DFT results

a free-standing (100) film of 6 cation layers cut from polar orthorhombic (Pca21) HfO2, polar axis c, 1×2 cell, bare, doped with 2 La for Hf and 1 O vacancy per 51 Å² cell, dopants in the second cation layer by r2SCAN+rVV10 (remark: this method missed its lab check; includes a move of the O vacancy to the surface; the doped film is only metastable with the dopants in the middle) -> segregation energy relative to the film center (negative if favorable) -0.387 eV per La